At the r²SCAN+D3(BJ) level, HfPt2S2Se4 (P3m1, No. 156) shows a calculated E_g (direct) of 1.102 eV.

At the HSE12+SOC level, Au4Fr3Rb (Pmmm, No. 47) shows a calculated electronic band gap of 0.90 eV.

At the LAK level, TaPtSi (P-62m) shows an electronic density of states near the Fermi level (within about 0.2 eV) of 0.499 states/eV per atom.

At the PET-OMat-S (machine-learned potential) level, IrRu (Pmma, No. 51) shows a mean atomic volume of 14.1 Å3/atom.